HSE06 hybrid DFT predicts that BaC2O4·H2O (#12) has a formation energy from the elements of -1.6 eV per atom.